α-MnMoO4 (C2/m) by r2SCAN+U => local spin moment on Mn 4.16 μ_B